{"formula": "hexagonal Sn6Mn6Zr", "sg": "P6/mmm", "xc": "r2SCAN+rVV10", "density [g/cc]": 7.82, "energy relative to competing phases [meV atom⁻¹]": 1, "cohesive energy [eV per atom]": 3.84, "total DOS at the Fermi energy [per eV per atom]": 0.78}
{"formula": "RbVHSe", "sg": "P4/mmm", "xc": "r2SCAN+rVV10", "magnetic moment per atom [Bohr magnetons per atom]": 0.00}